First-principles data

Within PET-MAD-S 1.6 (machine-learned potential), LiAgF3 (R3c) is found to have an energy of formation of -2.0 eV/atom.